{"compound": "Hf2ZnAl3", "space_group": "R-3m", "method": "HISS", "average DOS within approximately ±0.2 eV of the Fermi level [states/eV per atom]": 0.277}
{"compound": "NbZn2Si", "space_group": "P4/mmm", "method": "optB88-vdW", "average DOS within approximately ±0.2 eV of the Fermi level [states/eV per atom]": 0.514, "average Fermi velocity [10⁵ m/s]": 5.414}
{"compound": "Mg2CuI6", "space_group": "C2/m", "method": "r2SCAN+rVV10", "average DOS within approximately ±0.2 eV of the Fermi level [states/eV per atom]": 0.716}
{"compound": "Y3B2", "space_group": "R-3m", "system": "in the Y3C2 lattice", "method": "LDA (VWN)", "average DOS within approximately ±0.2 eV of the Fermi level [states/eV per atom]": 1.164}
{"compound": "Ta6PtSn", "space_group": "Pm-3", "method": "MS-PBEl", "remark": "doubtful: the average over energy may be far from the value at the Fermi level itself, and can even change the other way", "average DOS within approximately ±0.2 eV of the Fermi level [states/eV per atom]": 1.346}
{"compound": "ZrTiGe2Si2", "space_group": "C2", "method": "DFT-PBEsol", "average DOS within approximately ±0.2 eV of the Fermi level [states/eV per atom]": 0.352, "shear modulus (VRH average) [GPa]": 96.72, "Hill-averaged Young's modulus [GPa]": 233.9, "Drude plasma energy ħω_p averaged over directions [eV]": 5.170, "direction-averaged resistivity scaling figure of merit (ρ_0λ) [10⁻¹⁶ Ω m²]": 12.87, "isotropic Poisson ratio (VRH)": 0.209}
{"compound": "TaNi2Cu", "space_group": "I4/mmm", "system": "on the lattice of HfNi2Cu", "method": "DFT (LDA)", "average DOS within approximately ±0.2 eV of the Fermi level [states/eV per atom]": 0.871, "average Fermi velocity [10⁵ m/s]": 1.766, "largest on-site spin moment [μ_B]": 0.000}
{"compound": "RuAl5", "space_group": "P-62m", "method": "DFT-PBEsol", "average DOS within approximately ±0.2 eV of the Fermi level [states/eV per atom]": 0.396, "shear modulus (VRH average) [GPa]": 66.36, "Hill-averaged Young's modulus [GPa]": 169.9, "c11 [GPa]": 226.4, "c12 [GPa]": 90.79, "c13 [GPa]": 68.96}
{"compound": "SrZn2P", "space_group": "I-4m2", "method": "optB88-vdW", "average DOS within approximately ±0.2 eV of the Fermi level [states/eV per atom]": 0.353, "average Fermi velocity [10⁵ m/s]": 5.599}
{"compound": "Au3SbSe4", "space_group": "P-43m", "method": "DFT-r2SCAN", "average DOS within approximately ±0.2 eV of the Fermi level [states/eV per atom]": 0.712}
{"compound": "Mn3CdN", "space_group": "Pm-3m", "method": "DFT (LDA)", "remark": "not the ground state", "average DOS within approximately ±0.2 eV of the Fermi level [states/eV per atom]": 0.968, "spin polarization around the Fermi energy [%]": -13.05, "largest on-site spin moment [μ_B]": 1.222}
{"compound": "VSn2S3Se3", "space_group": "R3", "system": "(0001) plane strained biaxially by +2.4%", "method": "optB86b-vdW", "average DOS within approximately ±0.2 eV of the Fermi level [states/eV per atom]": 0.303}
{"compound": "ScZrSi2P2", "space_group": "P4mm", "method": "r2SCAN+SOC", "average DOS within approximately ±0.2 eV of the Fermi level [states/eV per atom]": 0.457}
{"compound": "FeSi", "space_group": "Pm-3m", "method": "WC", "average DOS within approximately ±0.2 eV of the Fermi level [states/eV per atom]": 0.363, "average Fermi velocity [10⁵ m/s]": 1.675}
{"compound": "VMo", "space_group": "Cmmm", "system": "on the lattice of VAl", "method": "DFT-r2SCAN", "average DOS within approximately ±0.2 eV of the Fermi level [states/eV per atom]": 0.969, "average Fermi velocity [10⁵ m/s]": 4.847}
{"compound": "Ni2CuSi", "space_group": "I4/mmm", "method": "DFT-PBEsol", "average DOS within approximately ±0.2 eV of the Fermi level [states/eV per atom]": 0.487, "average Fermi velocity [10⁵ m/s]": 5.285, "shear modulus (VRH average) [GPa]": 68.68, "Hill-averaged Young's modulus [GPa]": 186.5, "c11 [GPa]": 274.0, "c12 [GPa]": 177.8}